DFT results

Task: estimate the HSE06 result for the vacancy-C pair (VN–CSi) in beta-Si<sub>3</sub>N<sub>4</sub> (charge -2, spin 1/2, on the N site with 3 Si at a mean 1.74 Å, about C1 symmetry, nucleus: N with 1 C at 1.45 Å and 2 Si at 1.72 to 1.75 Å, 1.45 Å from the atom with the most spin).
Answer: principal ¹⁴N hyperfine value (smallest in size) -0.44 MHz, principal ¹⁴N hyperfine value (middle in size) -1.07 MHz, principal ¹⁴N hyperfine value (largest in size) 3.56 MHz and core-polarization part of the isotropic ¹⁴N hyperfine coupling -0.40 MHz